Calculations on amorphous B45N45H10 at 3.070 g/cm³ with r²SCAN+rVV10 (remark: a learned potential made the glass; the glass is under strong stress) yield a harmonic lattice specific heat CV at 100 K of 0.0843 J g⁻¹ K⁻¹, a harmonic lattice specific heat CV at 150 K of 0.225 J g⁻¹ K⁻¹, a harmonic lattice specific heat CV at 200 K of 0.404 J g⁻¹ K⁻¹, a harmonic lattice specific heat CV at 250 K of 0.597 J g⁻¹ K⁻¹, a harmonic lattice specific heat CV at 300 K of 0.784 J g⁻¹ K⁻¹ and a harmonic lattice specific heat CV at 400 K of 1.11 J g⁻¹ K⁻¹.
Calculations on amorphous Ta39Zr38Hf23 oxide with r²SCAN+rVV10 (remark: a learned potential made the glass) yield a harmonic lattice specific heat CV at 100 K of 0.136 J g⁻¹ K⁻¹, a harmonic lattice specific heat CV at 150 K of 0.205 J g⁻¹ K⁻¹, a harmonic lattice specific heat CV at 200 K of 0.259 J g⁻¹ K⁻¹, a harmonic lattice specific heat CV at 250 K of 0.299 J g⁻¹ K⁻¹, a harmonic lattice specific heat CV at 300 K of 0.329 J g⁻¹ K⁻¹ and a harmonic lattice specific heat CV at 400 K of 0.368 J g⁻¹ K⁻¹.
Calculations on amorphous hafnium scandium silicon oxynitride (Hf0.75Sc0.2Si0.05O0.76N0.76) with r²SCAN+rVV10 (remark: a learned potential made the glass) yield a harmonic lattice specific heat CV at 100 K of 0.118 J g⁻¹ K⁻¹, a harmonic lattice specific heat CV at 150 K of 0.175 J g⁻¹ K⁻¹, a harmonic lattice specific heat CV at 200 K of 0.220 J g⁻¹ K⁻¹, a harmonic lattice specific heat CV at 250 K of 0.255 J g⁻¹ K⁻¹, a harmonic lattice specific heat CV at 300 K of 0.281 J g⁻¹ K⁻¹ and a harmonic lattice specific heat CV at 400 K of 0.314 J g⁻¹ K⁻¹.
Calculations on amorphous SiH (atomic ratio Si:H = 55:45, ρ = 1.650 g/cm³) with r²SCAN+rVV10 (remark: a learned potential made the glass) yield a harmonic lattice specific heat CV at 100 K of 0.362 J g⁻¹ K⁻¹, a harmonic lattice specific heat CV at 150 K of 0.550 J g⁻¹ K⁻¹, a harmonic lattice specific heat CV at 200 K of 0.714 J g⁻¹ K⁻¹, a harmonic lattice specific heat CV at 250 K of 0.846 J g⁻¹ K⁻¹, a harmonic lattice specific heat CV at 300 K of 0.947 J g⁻¹ K⁻¹ and a harmonic lattice specific heat CV at 400 K of 1.09 J g⁻¹ K⁻¹.
Calculations on amorphous arsenic-selenium (10 at.% As and 90 at.% Se) with r²SCAN+rVV10 (remark: a learned potential made the glass) yield a harmonic lattice specific heat CV at 500 K of 0.312 J g⁻¹ K⁻¹ and a harmonic lattice specific heat CV at 600 K of 0.314 J g⁻¹ K⁻¹.
Calculations on Zr0.62Si0.38 glass with r2SCAN meta-GGA (remark: a learned potential made the glass) yield a harmonic lattice specific heat CV at 500 K of 0.358 J g⁻¹ K⁻¹ and a harmonic lattice specific heat CV at 600 K of 0.362 J g⁻¹ K⁻¹.
With r²SCAN+rVV10, we obtain for amorphous CH (atomic ratio C:H = 78:22, ρ = 2.332 g/cm³) (remark: a learned potential made the glass) a harmonic lattice specific heat CV at 500 K of 1.41 J g⁻¹ K⁻¹ and a harmonic lattice specific heat CV at 600 K of 1.62 J g⁻¹ K⁻¹.
With r²SCAN+rVV10, we obtain for amorphous BNH (atomic ratio B:N:H = 63:7:30, ρ = 1.746 g/cm³) (remark: a learned potential made the glass) a harmonic lattice specific heat CV at 100 K of 0.207 J g⁻¹ K⁻¹, a harmonic lattice specific heat CV at 150 K of 0.427 J g⁻¹ K⁻¹, a harmonic lattice specific heat CV at 200 K of 0.693 J g⁻¹ K⁻¹, a harmonic lattice specific heat CV at 250 K of 0.969 J g⁻¹ K⁻¹, a harmonic lattice specific heat CV at 300 K of 1.23 J g⁻¹ K⁻¹ and a harmonic lattice specific heat CV at 400 K of 1.64 J g⁻¹ K⁻¹.
Calculations on amorphous Ti0.6Al0.4O1.8 with r²SCAN+rVV10 (remark: a learned potential made the glass) yield a harmonic lattice specific heat CV at 500 K of 0.878 J g⁻¹ K⁻¹ and a harmonic lattice specific heat CV at 600 K of 0.917 J g⁻¹ K⁻¹.
With r²SCAN+rVV10, we obtain for amorphous Hf89Al11 oxynitride with 43% N (remark: a learned potential made the glass) a harmonic lattice specific heat CV at 500 K of 0.308 J g⁻¹ K⁻¹ and a harmonic lattice specific heat CV at 600 K of 0.319 J g⁻¹ K⁻¹.
With r²SCAN+rVV10, we obtain for amorphous Si52N38O10 at 2.454 g/cm³ (remark: a learned potential made the glass) a harmonic lattice specific heat CV at 100 K of 0.212 J g⁻¹ K⁻¹, a harmonic lattice specific heat CV at 150 K of 0.372 J g⁻¹ K⁻¹, a harmonic lattice specific heat CV at 200 K of 0.510 J g⁻¹ K⁻¹, a harmonic lattice specific heat CV at 250 K of 0.625 J g⁻¹ K⁻¹, a harmonic lattice specific heat CV at 300 K of 0.719 J g⁻¹ K⁻¹ and a harmonic lattice specific heat CV at 400 K of 0.853 J g⁻¹ K⁻¹.
With r²SCAN+rVV10, we obtain for amorphous CH (atomic ratio C:H = 89:11, ρ = 2.505 g/cm³) (remark: a learned potential made the glass) a harmonic lattice specific heat CV at 500 K of 1.31 J g⁻¹ K⁻¹ and a harmonic lattice specific heat CV at 600 K of 1.51 J g⁻¹ K⁻¹.
Calculations on amorphous BCNH (atomic ratio B:C:N:H = 48:8:39:5, ρ = 3.013 g/cm³) with r²SCAN+rVV10 (remark: a learned potential made the glass; the glass is under strong stress) yield a harmonic lattice specific heat CV at 500 K of 1.35 J g⁻¹ K⁻¹ and a harmonic lattice specific heat CV at 600 K of 1.52 J g⁻¹ K⁻¹.
With r²SCAN+rVV10, we obtain for amorphous Si0.65Na0.35O1.48 (remark: a learned potential made the glass) a harmonic lattice specific heat CV at 100 K of 0.341 J g⁻¹ K⁻¹, a harmonic lattice specific heat CV at 150 K of 0.500 J g⁻¹ K⁻¹, a harmonic lattice specific heat CV at 200 K of 0.624 J g⁻¹ K⁻¹, a harmonic lattice specific heat CV at 250 K of 0.723 J g⁻¹ K⁻¹, a harmonic lattice specific heat CV at 300 K of 0.805 J g⁻¹ K⁻¹ and a harmonic lattice specific heat CV at 400 K of 0.927 J g⁻¹ K⁻¹.
With r²SCAN+rVV10, we obtain for amorphous Hf52Al32Zr16 oxide (remark: a learned potential made the glass) a harmonic lattice specific heat CV at 100 K of 0.134 J g⁻¹ K⁻¹, a harmonic lattice specific heat CV at 150 K of 0.209 J g⁻¹ K⁻¹, a harmonic lattice specific heat CV at 200 K of 0.270 J g⁻¹ K⁻¹, a harmonic lattice specific heat CV at 250 K of 0.318 J g⁻¹ K⁻¹, a harmonic lattice specific heat CV at 300 K of 0.353 J g⁻¹ K⁻¹ and a harmonic lattice specific heat CV at 400 K of 0.400 J g⁻¹ K⁻¹.
With r2SCAN meta-GGA, we obtain for Co0.79Zr0.13Si0.08 glass (remark: a learned potential made the glass) a harmonic lattice specific heat CV at 500 K of 0.399 J g⁻¹ K⁻¹ and a harmonic lattice specific heat CV at 600 K of 0.403 J g⁻¹ K⁻¹.
With r²SCAN+rVV10, we obtain for amorphous Al0.62La0.38Ox (remark: a learned potential made the glass) a harmonic lattice specific heat CV at 500 K of 0.580 J g⁻¹ K⁻¹ and a harmonic lattice specific heat CV at 600 K of 0.604 J g⁻¹ K⁻¹.
Calculations on amorphous Si0.71Al0.29O1.86 with r²SCAN+rVV10 (remark: a learned potential made the glass) yield a harmonic lattice specific heat CV at 100 K of 0.263 J g⁻¹ K⁻¹, a harmonic lattice specific heat CV at 150 K of 0.418 J g⁻¹ K⁻¹, a harmonic lattice specific heat CV at 200 K of 0.549 J g⁻¹ K⁻¹, a harmonic lattice specific heat CV at 250 K of 0.659 J g⁻¹ K⁻¹, a harmonic lattice specific heat CV at 300 K of 0.750 J g⁻¹ K⁻¹ and a harmonic lattice specific heat CV at 400 K of 0.888 J g⁻¹ K⁻¹.
Calculations on amorphous aluminum silicon oxynitride (Al0.58Si0.42O1.286N0.282) with r²SCAN+rVV10 (remark: a learned potential made the glass) yield a harmonic lattice specific heat CV at 500 K of 0.992 J g⁻¹ K⁻¹ and a harmonic lattice specific heat CV at 600 K of 1.05 J g⁻¹ K⁻¹.
Calculations on amorphous antimony-sulfur (50 at.% Sb and 50 at.% S) with r²SCAN+rVV10 (remark: a learned potential made the glass) yield a harmonic lattice specific heat CV at 100 K of 0.214 J g⁻¹ K⁻¹, a harmonic lattice specific heat CV at 150 K of 0.259 J g⁻¹ K⁻¹, a harmonic lattice specific heat CV at 200 K of 0.283 J g⁻¹ K⁻¹, a harmonic lattice specific heat CV at 250 K of 0.296 J g⁻¹ K⁻¹, a harmonic lattice specific heat CV at 300 K of 0.304 J g⁻¹ K⁻¹ and a harmonic lattice specific heat CV at 400 K of 0.312 J g⁻¹ K⁻¹.
Calculations on amorphous Si67Zr24B9 oxynitride with 16% N with r²SCAN+rVV10 (remark: a learned potential made the glass) yield a harmonic lattice specific heat CV at 100 K of 0.222 J g⁻¹ K⁻¹, a harmonic lattice specific heat CV at 150 K of 0.350 J g⁻¹ K⁻¹, a harmonic lattice specific heat CV at 200 K of 0.456 J g⁻¹ K⁻¹, a harmonic lattice specific heat CV at 250 K of 0.545 J g⁻¹ K⁻¹, a harmonic lattice specific heat CV at 300 K of 0.618 J g⁻¹ K⁻¹ and a harmonic lattice specific heat CV at 400 K of 0.728 J g⁻¹ K⁻¹.
Calculations on amorphous silicon calcium zirconium oxynitride (Si0.68Ca0.25Zr0.07O1.622N0.085) with r²SCAN+rVV10 (remark: a learned potential made the glass) yield a harmonic lattice specific heat CV at 100 K of 0.262 J g⁻¹ K⁻¹, a harmonic lattice specific heat CV at 150 K of 0.405 J g⁻¹ K⁻¹, a harmonic lattice specific heat CV at 200 K of 0.520 J g⁻¹ K⁻¹, a harmonic lattice specific heat CV at 250 K of 0.614 J g⁻¹ K⁻¹, a harmonic lattice specific heat CV at 300 K of 0.690 J g⁻¹ K⁻¹ and a harmonic lattice specific heat CV at 400 K of 0.802 J g⁻¹ K⁻¹.
Calculations on melt-quenched amorphous C38H33Si29 (2.379 g/cc) with r²SCAN+rVV10 (remark: a learned potential made the glass) yield a harmonic lattice specific heat CV at 500 K of 1.25 J g⁻¹ K⁻¹ and a harmonic lattice specific heat CV at 600 K of 1.37 J g⁻¹ K⁻¹.
Calculations on Co0.78Fe0.11Zr0.11 glass with r2SCAN meta-GGA (remark: a learned potential made the glass) yield a harmonic lattice specific heat CV at 500 K of 0.390 J g⁻¹ K⁻¹ and a harmonic lattice specific heat CV at 600 K of 0.393 J g⁻¹ K⁻¹.
Calculations on amorphous 29.9Al2O3–49.4ZrO2–20.8HfO2 (mol%) with r²SCAN+rVV10 (remark: a learned potential made the glass) yield a harmonic lattice specific heat CV at 100 K of 0.162 J g⁻¹ K⁻¹, a harmonic lattice specific heat CV at 150 K of 0.266 J g⁻¹ K⁻¹, a harmonic lattice specific heat CV at 200 K of 0.352 J g⁻¹ K⁻¹, a harmonic lattice specific heat CV at 250 K of 0.419 J g⁻¹ K⁻¹, a harmonic lattice specific heat CV at 300 K of 0.469 J g⁻¹ K⁻¹ and a harmonic lattice specific heat CV at 400 K of 0.536 J g⁻¹ K⁻¹.
With r²SCAN+rVV10, we obtain for amorphous Si oxynitride with 11% N (remark: a learned potential made the glass; the cells have voids) a harmonic lattice specific heat CV at 500 K of 0.968 J g⁻¹ K⁻¹ and a harmonic lattice specific heat CV at 600 K of 1.04 J g⁻¹ K⁻¹.
Calculations on amorphous Si58Al24Sr11B7 oxide with r²SCAN+rVV10 (remark: a learned potential made the glass) yield a harmonic lattice specific heat CV at 500 K of 0.893 J g⁻¹ K⁻¹ and a harmonic lattice specific heat CV at 600 K of 0.948 J g⁻¹ K⁻¹.
With r²SCAN+rVV10, we obtain for amorphous Si95P5 oxide (remark: a learned potential made the glass) a harmonic lattice specific heat CV at 100 K of 0.258 J g⁻¹ K⁻¹, a harmonic lattice specific heat CV at 150 K of 0.407 J g⁻¹ K⁻¹, a harmonic lattice specific heat CV at 200 K of 0.533 J g⁻¹ K⁻¹, a harmonic lattice specific heat CV at 250 K of 0.640 J g⁻¹ K⁻¹, a harmonic lattice specific heat CV at 300 K of 0.731 J g⁻¹ K⁻¹ and a harmonic lattice specific heat CV at 400 K of 0.872 J g⁻¹ K⁻¹.
Calculations on amorphous Si58B32Al10 oxide with r²SCAN+rVV10 (remark: a learned potential made the glass) yield a harmonic lattice specific heat CV at 500 K of 1.04 J g⁻¹ K⁻¹ and a harmonic lattice specific heat CV at 600 K of 1.11 J g⁻¹ K⁻¹.
With r2SCAN meta-GGA, we obtain for amorphous Fe62B26Nb12 (remark: a learned potential made the glass) a harmonic lattice specific heat CV at 100 K of 0.211 J g⁻¹ K⁻¹, a harmonic lattice specific heat CV at 150 K of 0.306 J g⁻¹ K⁻¹, a harmonic lattice specific heat CV at 200 K of 0.365 J g⁻¹ K⁻¹, a harmonic lattice specific heat CV at 250 K of 0.404 J g⁻¹ K⁻¹, a harmonic lattice specific heat CV at 300 K of 0.431 J g⁻¹ K⁻¹ and a harmonic lattice specific heat CV at 400 K of 0.462 J g⁻¹ K⁻¹.
Calculations on amorphous Se0.66Sb0.2Ge0.14 with r²SCAN+rVV10 (remark: a learned potential made the glass) yield a harmonic lattice specific heat CV at 100 K of 0.207 J g⁻¹ K⁻¹, a harmonic lattice specific heat CV at 150 K of 0.243 J g⁻¹ K⁻¹, a harmonic lattice specific heat CV at 200 K of 0.260 J g⁻¹ K⁻¹, a harmonic lattice specific heat CV at 250 K of 0.269 J g⁻¹ K⁻¹, a harmonic lattice specific heat CV at 300 K of 0.275 J g⁻¹ K⁻¹ and a harmonic lattice specific heat CV at 400 K of 0.280 J g⁻¹ K⁻¹.
Calculations on amorphous La0.53Hf0.47O1.73 with r²SCAN+rVV10 (remark: a learned potential made the glass) yield a harmonic lattice specific heat CV at 100 K of 0.143 J g⁻¹ K⁻¹, a harmonic lattice specific heat CV at 150 K of 0.203 J g⁻¹ K⁻¹, a harmonic lattice specific heat CV at 200 K of 0.246 J g⁻¹ K⁻¹, a harmonic lattice specific heat CV at 250 K of 0.277 J g⁻¹ K⁻¹, a harmonic lattice specific heat CV at 300 K of 0.298 J g⁻¹ K⁻¹ and a harmonic lattice specific heat CV at 400 K of 0.324 J g⁻¹ K⁻¹.